DFT results

HSE06 gives a (001) film of Y2PtSi (about 7 Å thick (on the ordered crystal's own axes), with Sc for the outermost Y) a computed energy gap of 0.00 eV.

r2SCAN predicts that NaHCl2 (Pnnm, #58) has an electron band mass of 0.42 m_0.

r2SCAN+D3(BJ)-ATM predicts that KLi2As (R-3m, #166) has a computed largest spacing between adjacent energy levels near the Fermi level of 0.966 eV and a computed energy separation between the highest filled and lowest empty states of 0.966 eV.

PET-MAD-S 1.6 (machine-learned potential) predicts that Rb2CuAgZn2S4 (C2/m, #12) has a Hill-averaged shear modulus GH of 9.29 GPa, a Young's modulus E in the Hill approximation of 24.71 GPa, a frequency of the highest optical mode at Γ in the computed cell of 392.2 cm^-1, an E_mix (ref. RbAgZnS2 and RbCuZnS2, both Cmme) of -1.545 meV atom⁻¹, a Poisson's ratio (Voigt–Reuss–Hill average) of 0.330 and a longitudinal sound speed in the polycrystalline material of 2.980 km/s.